First-principles data

When B on Ru's site in amorphous Ru37Ta37N26 (mean over sites) is calculated with PBEsol on r²SCAN geometries (remark: not checked against measurements; a learned potential made the glass; only 1 site gave a value; sites were chosen for an easy hop of the host's atom), the binding energy to a neighbouring Ru vacancy (positive if they attract) is 0.57 eV and the activation energy of the vacancy hop relative to Ru's own (barrier difference less binding) is -0.92 eV.
When substitutional Be on the Ru site in amorphous Ru₈₀P₂₀ (unweighted average over sites) is calculated with RPBE on r²SCAN geometries (remark: not checked against measurements; a learned potential made the glass; sites were chosen for an easy hop of the host's atom), the binding energy to a neighbouring Ru vacancy (positive if they attract) is 0.03 eV.